Task: estimate the r²SCAN with HSE06's shift result for amorphous Hf53Lu47 oxide (remark: a learned potential made the glass).
Answer: calculated Tauc gap 5.48 eV and refractive index n at λ = 633 nm 2.039

Q: What does r²SCAN with HSE06's shift give for amorphous As19Ge17Si10Te54 (remark: a learned potential made the glass; this method failed a lab check: Tauc gap, between like materials)?
A: The calculated Tauc gap is 0.677 eV.

Task: estimate the r²SCAN with HSE06's shift result for amorphous Ta51Zn35Hf14 oxide (remark: a learned potential made the glass).
Answer: calculated Tauc gap 4.67 eV and refractive index n at λ = 633 nm 2.085

Task: estimate the r²SCAN with HSE06's shift result for a-Ge5Si2Se3 (remark: a learned potential made the glass; this method failed a lab check: Tauc gap, between like materials).
Answer: calculated Tauc gap 0.881 eV

Q: What does r²SCAN with HSE06's shift give for amorphous Ge28As21Se51 (remark: a learned potential made the glass; this method failed a lab check: Tauc gap, between like materials)?
A: The calculated Tauc gap is 1.35 eV.

Q: What does r²SCAN+rVV10 give for amorphous Si78Zr22 oxide (remark: a learned potential made the glass)?
A: The ρ is 2.850 g/cm3, the Young's modulus E is 69.5 GPa, the average cation CN is 4.36, the bond length (mean) is 1.748 Å and the formation energy E_f is -3.09 eV per atom.

Task: estimate the r²SCAN result for a-Si16.5Al13.6La6.6O63.3 (remark: a learned potential made the glass).
Answer: static dielectric constant 8.97

Q: What does r²SCAN+rVV10 give for amorphous tin-germanium-tellurium-selenium (6 at.% Sn, 20 at.% Ge, 35 at.% Te and 39 at.% Se) (remark: a learned potential made the glass)?
A: The ρ is 4.942 g/cm3, the Young's modulus E is 18.4 GPa, the mean number of nearest neighbours is 2.56, the bond length (mean) is 2.555 Å and the formation energy E_f is -0.101 eV per atom.

Task: estimate the r²SCAN with HSE06's shift result for amorphous Al59Y28Zr13 oxide (remark: a learned potential made the glass).
Answer: calculated Tauc gap 5.61 eV and refractive index n at λ = 633 nm 1.836

Task: estimate the r²SCAN result for a-Si20.2La13.1Ge2.1O64.5 (remark: a learned potential made the glass).
Answer: static dielectric constant 11.0

Task: estimate the r²SCAN+rVV10 result for amorphous germanium-arsenic-tellurium (24 at.% Ge, 42 at.% As and 34 at.% Te) (remark: a learned potential made the glass).
Answer: ρ 5.176 g/cm3, Young's modulus E 25.8 GPa, mean number of nearest neighbours 2.93, bond length (mean) 2.570 Å and formation energy E_f 0.0853 eV per atom

Task: estimate the r²SCAN result for amorphous Mg50Si50 oxynitride with 21% N (remark: a learned potential made the glass).
Answer: energy of formation -2.501 eV per atom

Task: estimate the r²SCAN+rVV10 result for amorphous Hf44Ti37La19 oxide (remark: a learned potential made the glass).
Answer: ρ 6.728 g/cm3, Young's modulus E 108 GPa, average cation CN 6.16, bond length (mean) 2.129 Å and formation energy E_f -3.60 eV per atom

Task: estimate the r²SCAN+rVV10 result for a-Hf26.8Al9.9O52.5N10.7 (remark: a learned potential made the glass).
Answer: ρ 8.492 g/cm3, Young's modulus E 159 GPa, average cation CN 5.89, bond length (mean) 2.061 Å and formation energy E_f -3.24 eV per atom

Q: What does r²SCAN give for a-Si28.3Mg7.5O64.2 (remark: a learned potential made the glass)?
A: The calculated electronic gap counting tail states is 4.45 eV.

Task: estimate the r²SCAN with HSE06's shift result for a-Ge20.7Ti7.3Hf3.3Te2O66.7 (remark: a learned potential made the glass).
Answer: calculated Tauc gap 4.61 eV and refractive index n at λ = 633 nm 1.827

Task: estimate the r²SCAN result for amorphous germanium-silicon-antimony-tellurium (28 at.% Ge, 35 at.% Si, 7 at.% Sb and 30 at.% Te) (remark: a learned potential made the glass).
Answer: static dielectric constant 19.1

Q: What does r²SCAN+rVV10 give for amorphous In52Zn25Zr13W10 oxide (remark: a learned potential made the glass)?
A: The ρ is 6.521 g/cm3, the Young's modulus E is 106 GPa, the average cation CN is 5.42, the bond length (mean) is 2.094 Å and the formation energy E_f is -2.09 eV per atom.

Q: What does r²SCAN give for amorphous germanium-tellurium-selenium (31 at.% Ge, 21 at.% Te and 48 at.% Se) (remark: a learned potential made the glass)?
A: The static dielectric constant is 11.0.

Q: What does r²SCAN give for amorphous Sb22As19Se59 (remark: a learned potential made the glass)?
A: The static dielectric constant is 18.2.

Task: estimate the r²SCAN result for a-Hf34.8La2.6O40.7N21.9 (remark: a learned potential made the glass).
Answer: static dielectric constant 23.4

Task: estimate the r²SCAN result for amorphous germanium-arsenic-selenium (5 at.% Ge, 8 at.% As and 87 at.% Se) (remark: a learned potential made the glass).
Answer: static dielectric constant 8.61

Task: estimate the r²SCAN+rVV10 result for amorphous Ge50As17Se24Te9 (remark: a learned potential made the glass).
Answer: ρ 4.984 g/cm3, Young's modulus E 37.1 GPa, mean number of nearest neighbours 3.17, bond length (mean) 2.510 Å and formation energy E_f 0.00383 eV per atom

Q: What does r²SCAN with HSE06's shift give for a-Hf17.6Ti10.8Ta4.2O67.4 (remark: a learned potential made the glass)?
A: The calculated Tauc gap is 4.35 eV and the refractive index n at λ = 633 nm is 2.224.

Task: estimate the r²SCAN+rVV10 result for a-In20.9Zn10Zr5.2Ge4O59.8 (remark: a learned potential made the glass).
Answer: ρ 6.220 g/cm3, Young's modulus E 106 GPa, average cation CN 5.30, bond length (mean) 2.092 Å and formation energy E_f -2.02 eV per atom

Q: What does r²SCAN give for amorphous Y68Zr18Ta14 oxide (remark: a learned potential made the glass)?
A: The static dielectric constant is 18.5.

Q: What does r²SCAN give for a-Zr25.4La6.4Al4.8Si3.2O33.2N27.1 (remark: a learned potential made the glass)?
A: The static dielectric constant is 24.3.

Q: What does r²SCAN with HSE06's shift give for amorphous germanium-arsenic-selenium (39 at.% Ge, 24 at.% As and 37 at.% Se) (remark: a learned potential made the glass)?
A: The refractive index n at λ = 1550 nm is 3.919.

Task: estimate the r²SCAN with HSE06's shift result for a-Nb22.9Ge3.9Ga3.3O69.9 (remark: a learned potential made the glass).
Answer: calculated Tauc gap 4.27 eV and refractive index n at λ = 633 nm 2.014

Task: estimate the r²SCAN with HSE06's shift result for a-In26.7Zr6.2Ga5.8O61.2 (remark: a learned potential made the glass).
Answer: refractive index n at λ = 633 nm 2.089

Q: What does r²SCAN give for amorphous Co55B28Fe11P6 (remark: a learned potential made the glass)?
A: The ρ is 7.698 g/cm3, the mean number of nearest neighbours is 11.7, the bond length (mean) is 2.355 Å and the formation energy E_f is -0.0726 eV per atom.

Q: What does r²SCAN+rVV10 give for a-In18.9Si11.3Ga4.2Al3.4O62.3 (remark: a learned potential made the glass)?
A: The ρ is 4.983 g/cm3, the Young's modulus E is 95.5 GPa, the average cation CN is 4.94, the bond length (mean) is 1.973 Å and the formation energy E_f is -2.32 eV per atom.